Simulation summary

With r²SCAN, we obtain for Ca2Co3O8(111) (space group C2/m, monoclinic) a surface energy of 1.1 J/m².
With r2SCAN, against HSE06's band edges, we obtain for a Ge_As center in zinc-blende GaAs a defect's acceptor level, above the valence-band top of 0.12 eV and a defect's deepest level, from the nearer band edge of 0.12 eV.
With G₀W₀@r2SCAN (with r2SCAN's spin-orbit coupling added), we obtain for CsLaCdSe3 (space group Cmcm, orthorhombic) a theoretical least direct gap by G0W0 with spin-orbit coupling of 3.36 eV and a theoretical excess of the least direct gap over the band gap by G0W0 with spin-orbit coupling of 0.00 eV.
With HSE, we obtain for TlBiO3 (space group R3c, rhombohedral) a theoretical least direct gap of 2.78 eV.